Computed values

RPBE//rev-vdW-DF2 gives the reaction dmbd* + O* → CH3C(CH)C(CH2)CH3* + OH* on Ru(0001) (dmbd: 2,3-dimethylbutadiene) (remark: not checked against measurements) a reaction energy for separately adsorbed reactants and products of 0.28 eV.
rev-vdW-DF2//r2SCAN+rVV10 gives the reaction O-H* + Hf(NMe2)4 → O-Hf(NMe2)3* + HNMe2 (Hf(NMe2)4 = tetrakis(dimethylamido)hafnium) at a full inhibitor layer of (diethylamino)trimethylsilane (bound by SiMe3(NEt2) + H* → SiC3H9* + C4H11N; 2.5 per nm²), less one molecule per cell, on amorphous HfO₂ with 6.7×10¹⁴ OH/cm² (1.19 nm² cell) (remark: not checked against measurements; one patch of a glass that a learned potential made) a reaction energy to the adsorbed products, relative to the separated reactants of -1.00 eV.
HSE06-D3(BJ)//r2SCAN+rVV10 gives the reaction O-H* + Ru(dmbd)(CO)3 → O-Ru(CO)3(dmbd·H)* (Ru(dmbd)(CO)3 = tricarbonyl(2,3-dimethylbutadiene)ruthenium) on amorphous Al2O3 with 7.2 OH per nm² (1.11 nm² cell) (remark: not checked against measurements; one patch of a glass that a learned potential made; the slab has a lower form) a reaction energy to the adsorbed products, relative to the separated reactants of -0.21 eV.
optB88-vdW//rev-vdW-DF2 gives the reaction Mo(C6H6)* → Mo* + C6H6* on Mo(110) precovered with 10.7 O per nm² (1.12 nm² cell) (remark: this method puts whole depositions too far uphill; the layer rearranges into a higher form than its reference, and a lower one may exist; the layer has a lower arrangement that the search missed) a reaction energy for separately adsorbed reactants and products of 1.01 eV.
r2SCAN+rVV10//rev-vdW-DF2 predicts that the reaction CH* → C* + H* on Ir(111) precovered with 7.8 CH per nm² (1.03 nm² cell) (remark: not checked against measurements) has a reaction energy for separately adsorbed reactants and products of 0.78 eV.
RPBE//r2SCAN+rVV10 predicts that the etch step *RhCl2 + *Cl → RhCl3(g) (the Rh is an adatom, and takes Cl from the terrace) on (111) surface of rhodium carrying 4.0 Cl per nm² on the terrace (0.99 nm² cell) (remark: not checked against measurements; its electronic state is in doubt; r2SCAN+rVV10's magnetism here may be an artefact) has a reaction energy to the adsorbed products, before desorption of 0.22 eV and an E(adsorbed product, lowest form found) − E(reactant state) of 0.02 eV.
rev-vdW-DF2//r2SCAN+rVV10 gives the reaction N-H* + hexyne → N-(hexyne·H)* (hexyne = 3-hexyne) on β-Si₃N₄(0001) surface terminated with 6.0 OH nm⁻² and 6.0 NH nm⁻² (1.50 nm² cell) (remark: not checked against measurements; the slab has a lower form) a reaction energy to the adsorbed products, relative to the separated reactants of -0.29 eV.
HSE06-D3(BJ)//r2SCAN+rVV10 predicts that the etch step F2(g) → F (on a further Si) + F (on its neighbour Si), with the surface's Si-Si parted (the first reaction of F2 near the Si-Si dimer bond of (*Si)2(*SiH)SiH; doped with As; As in place of a subsurface Si, two bonds from the site) on Si(100)-(2×1), with one H on each dimer atom (1.18 nm² cell) (remark: not checked against measurements) has a reaction energy relative to the separated reactants of -6.30 eV.
r2SCAN+rVV10//rev-vdW-DF2 predicts that the reaction W(C6H6)2* + O* → W(cyclo[CCHCHCHCHCH])(C6H6)* + OH* on W(110) (remark: this method puts whole depositions too far uphill) has a reaction energy for separately adsorbed reactants and products of -3.76 eV.
HSE06-D3(BJ)//r2SCAN+rVV10 gives the etch step Cl2(g) → Cl (held as an anion, near the surface but with no covalent bond to it) + Cl (on 3 Mo) (Cl2 breaking its Cl-Cl bond) on monolayer MoS2, with one top S in 16 missing (1.40 nm² cell) (remark: not checked against measurements) a product energy relative to the separated reactants of -2.51 eV.
rev-vdW-DF2//r2SCAN+rVV10 predicts that the reaction MoOCl4 → MoOCl3* + Cl* at a full inhibitor layer of butylphosphonic acid (bound by BuPO3H2 → PC4H10O3* + ½ H2; 5.6 per nm²), less one molecule per cell, on pristine TiN(100) (1.78 nm² cell) (remark: not checked against measurements; a product has no bond to the surface, and might desorb) has a reaction energy to the adsorbed products, relative to the separated reactants of -1.56 eV.
RPBE//rev-vdW-DF2 gives the reaction Ta((CH3)3CNH)(NH)* + H* → Ta(NH)* + (CH3)3CNH2* on N-terminated ε-TaN(10-11) (remark: this method puts whole depositions too far uphill) a reaction energy for separately adsorbed reactants and products of 0.93 eV.
rev-vdW-DF2 predicts that the reaction SiN* → N* + Si* on Al/Rh-terminated RhAl(110) (remark: not checked against measurements) has a reaction energy for separately adsorbed reactants and products of 0.53 eV.
optB88-vdW//rev-vdW-DF2 gives Al(CH₃)₂* + NiCl₂* → Al(CH₃)₂Cl* + NiCl* on NiAl(110) (Al/Ni termination) (remark: this method puts whole depositions too far uphill) a reaction energy for separately adsorbed reactants and products of -0.12 eV.
r2SCAN+rVV10 gives the reaction N-H* + HfCp(NMe2)3 → N-Hf(C5H5)(NMe2)2* + HNMe2 (HfCp(NMe2)3 = (cyclopentadienyl)tris(dimethylamido)hafnium) on amorphous Si₂N₂O (1.7 NH₂/nm², 3.4 OH/nm², 3.4 NH/nm²) (1.18 nm² cell) (remark: not checked against measurements; its edge-sharing tetrahedra may be unusually reactive; one patch of a glass that a learned potential made; the slab has a lower form) a reaction energy to the adsorbed products, relative to the separated reactants of -1.10 eV, an E(separated products) − E(separated reactants) of -0.88 eV and a byproduct desorption energy, E_des of 0.23 eV.
rev-vdW-DF2//r2SCAN+rVV10 predicts that the reaction O-H* + Ru(dmbd)(CO)3 → O-Ru(CO)3(dmbd·H)* (Ru(dmbd)(CO)3 = tricarbonyl(2,3-dimethylbutadiene)ruthenium) on model native oxide of W: a-WO₃, 4.1 OH nm⁻² (1.46 nm² cell) (remark: not checked against measurements; one patch of a glass that a learned potential made) has a reaction energy to the adsorbed products, relative to the separated reactants of -0.70 eV.